{"compound": "Ag₂HNa₃O₁₄P₄", "space_group": "P1̄, No. 2", "method": "r²SCAN shifted to the HSE06 gap", "calculated absorption onset relative to the band gap [eV]": 0.02, "E_onset (direct absorption, α = 10/μm) [eV]": 2.42, "optical absorption coefficient for vertical transitions at a wavelength of 589 nm [per μm]": 0.00, "η_max of an ideal 0.5 μm thick solar cell (direct transitions only) [%]": 9.0}
{"compound": "Ag₂As₂NaRb₃", "space_group": "Pm, No. 6", "method": "r²SCAN+rVV10 shifted to the HSE06 gap", "calculated absorption onset relative to the band gap [eV]": 0.35, "E_onset (direct absorption, α = 10/μm) [eV]": 2.17, "optical absorption coefficient for vertical transitions at a wavelength of 589 nm [per μm]": 6.2, "η_max of an ideal 0.5 μm thick solar cell (direct transitions only) [%]": 20.9}
{"compound": "Cs₂HgO₁₂Pu₃", "space_group": "C2/m, No. 12", "method": "r²SCAN shifted to the HSE06 gap", "calculated absorption onset relative to the band gap [eV]": 0.23, "E_onset (direct absorption, α = 10/μm) [eV]": 3.41, "optical absorption coefficient for vertical transitions at a wavelength of 589 nm [per μm]": 0.00, "η_max of an ideal 0.5 μm thick solar cell (direct transitions only) [%]": 9.1}
{"compound": "KNiRhS₃", "space_group": "P2₁/m, No. 11", "method": "r²SCAN shifted to the HSE06 gap", "calculated absorption onset relative to the band gap [eV]": 0.37, "E_onset (direct absorption, α = 10/μm) [eV]": 2.26, "optical absorption coefficient for vertical transitions at a wavelength of 589 nm [per μm]": 2.2, "η_max of an ideal 0.5 μm thick solar cell (direct transitions only) [%]": 16.4}